Formula, Theory, Site-averaged nickel 2p3/2 XPS binding energy calculated with a core hole [eV], Site-to-site spread in Ni 2p3/2 binding energy (max − min) [eV]
C15 CeNi2, "r2SCAN, with a core hole", 852.60, 0.00